DFT results

BiBaCs2H (P4/mmm), element: Ba by PET-MAD, harmonic (on a structure that the potential relaxed and DFT didn't) -> minimum optical mode frequency at Γ from a machine-learning force field (MLFF, imaginary modes negative) -380 cm-1, ω_max(Γ) (MLIP, no LO-TO splitting) 783 cm-1, MLIP-predicted frequency of the softest cell-doubling mode (negative for an unstable mode) -347 cm-1, MLIP minimum phonon frequency ω_min (negative if imaginary, otherwise 0) -380 cm-1, highest phonon frequency from a machine-learned interatomic potential 899 cm-1
NaOH (R3m) by r²SCAN -> magnetic moment 0.00 μB per atom
Ga2AuMg6 (P-62m) by r²SCAN, for the best-conducting or the mean polarisation -> first plasmon energy Ep (best-conducting or mean polarisation) 11.35 eV
Al2Sr (Imma) by PBEsol with the coupling to phonons -> Sommerfeld constant γ 2.00 mJ/(mol K²)
WLiCsO4 (I-4) by r²SCAN, of the electrons alone, at long wavelengths -> optical refractive index 1.569, double refraction 0.001
Ba2SnCl6 (P-62m) by r²SCAN+rVV10 -> density ρ 4.16 g/cm^3, cohesive energy per atom 4.16 eV/atom
RuZr5Sb3 (P-62m), treated as non-magnetic by r²SCAN -> density ρ 7.98 g/cm^3, cohesive energy per atom 5.44 eV/atom, density of states at the Fermi energy 0.693 per eV per atom
BeICl (I212121) by r²SCAN+rVV10 -> magnetic moment 0.00 μB per atom
Ru2ThP2 (P-3m1) by PBEsol -> PBEsol orientation-averaged coefficient of linear thermal expansion α at 300 K in the full quasiharmonic approximation 5.8 ppm/K, PBEsol percentage of the other modes' thermal expansion cancelled at 300 K by phonons that stiffen on expansion 0.0 %
Sc2ZrAlC2 (P63/mmc), wavelength: 633, thickness: 10 by PBEsol -> smallest principal plasma frequency ħω_p 0.95 eV, ratio of the second-largest to the largest principal plasma energy 1, reflectance (633 nm) 48 %, quasi-static Q_LSPR (−ε1/ε2) at 633 nm 0.00, CIELAB L* 71, a* 4
Ga2Mg2Lu (I4/mmm), compare: mixture by PBE against the same mixture -> energy above the competing phase assemblage with the Perdew-Burke-Ernzerhof functional 53 meV atom⁻¹
Rh2PtCaO6 (Cmcm) by r²SCAN -> density ρ 6.80 g/cm^3, cohesive energy per atom 4.89 eV/atom
Rh2InSn2 (P-3m1) by r²SCAN -> magnetic moment 0.00 μB per atom
Li2InGa (F-43m) by r²SCAN -> density ρ 4.76 g/cm^3, ΔE vs. competing phases 25 meV atom⁻¹, cohesive energy per atom 2.44 eV/atom, density of states at the Fermi energy 0.11 per eV per atom
BiCsAsF7 (P1) by PBE0 -> volume 20.6 Å³/atom
LiSb2O3I (P321) by r²SCAN+rVV10 -> highest Γ-point phonon frequency without LO–TO splitting 696 cm-1, dominant Raman peak position (120–400 cm⁻¹ window) 206 cm-1, scattering efficiency S of the strongest band at Raman shifts from 120 to 400 cm⁻¹ 1118.7 10⁻⁹ per cm and steradian, total Raman scattering efficiency in the 120–400 cm⁻¹ range (excluding LO modes) 2699.3 10⁻⁹ per cm and steradian, integrated intensity of the strongest Raman peak between 120 and 400 cm⁻¹ relative to the whole spectrum 34 %
Hg2SbF6 (Cmmm) by r²SCAN+rVV10 -> magnetic moment 0.00 μB per atom
VOsSb (F-43m) by r²SCAN -> volume 18.4 Å³/atom
LiSr2Sn3 (Pmmn) by r²SCAN+rVV10 -> maximum plasma frequency over all directions 4.66 eV, range of the plasma energy ħω_p over all directions (highest minus lowest) 3.64 eV
LiBH4 (R3) by a learned potential, harmonic, on a structure that the potential relaxed and DFT didn't -> minimum optical mode frequency at Γ from a machine-learning force field (MLFF, imaginary modes negative) -57 cm-1, ω_max(Γ) (MLIP, no LO-TO splitting) 2521 cm-1, MLIP-predicted frequency of the softest cell-doubling mode (negative for an unstable mode) -175 cm-1, MLIP minimum phonon frequency ω_min (negative if imaginary, otherwise 0) -175 cm-1, highest phonon frequency from a machine-learned interatomic potential 2544 cm-1
Mg2InGa (Pmmm) by r²SCAN -> bandwidth of hyperbolic dispersion 0.00 eV, chroma C* 5, CIELAB L* 90, a* -4, CIE 1976 colour parameter b* -3, smallest principal plasma frequency ħω_p 7.98 eV
SnCaO3 (R3c) by r²SCAN -> optical permittivity ε_opt 3.90, lowest Γ-point optical vibrational wavenumber 167 cm-1, highest zone-centre vibrational frequency including the LO shift 736 cm-1, lowest polar transverse optical phonon frequency ωTO 167 cm-1, static birefringence Δn(0) 0.88
ThSb2 (I4/mmm) by r²SCAN -> electron-phonon resistivity at 300 K 26.1 μΩ cm
Sr2GeP4 (I-42d) by HSE06 -> calculated energy gap 1.30 eV
PaRh2P2 (P-3m1) by r²SCAN -> magnetic moment 0.00 μB per atom
Y2Ge3 (Immm) by r²SCAN -> enthalpy of formation -0.81 eV/atom
BiPbRb (Imm2) by r²SCAN+rVV10 -> calculated energy gap 0.00 eV
TaLi5O5 (C2/m) by DD-r²SCANH with spin-orbit coupling -> calculated energy gap 6.86 eV
KBO2 (Fd-3m) by r²SCAN -> density ρ 3.36 g/cm^3; vs measured: KBO2 (R-3c): density = 2.3 g/cm³ (298 K)
LuRb3Ge3O9 (P212121) by r²SCAN -> magnetic moment 0.00 μB per atom
alpha-MnS (Fm-3m) by r²SCAN -> mh* along the heaviest direction 0.44 m₀, energy separation between the highest and second-highest valence bands at the VBM k-point 0.00 eV, closest approach in energy of the next band to the lowest conduction band in the vicinity of the CBM 0.86 eV, minimum splitting between the top two valence bands near the VBM 0.00 eV
Te2IBr (C2/m) by a calculation of effective masses (r²SCAN on HSE06+D3's structure, without spin-orbit coupling) -> lowest hole effective mass in any crystal direction 0.96 m₀, mh* along the heaviest direction 1.67 m₀, energy separation between the highest and second-highest valence bands at the VBM k-point 0.56 eV, closest approach in energy of the next band to the lowest conduction band in the vicinity of the CBM 0.12 eV, minimum splitting between the top two valence bands near the VBM 0.32 eV, larger of the average electron and hole effective masses in r2SCAN 1.20 m₀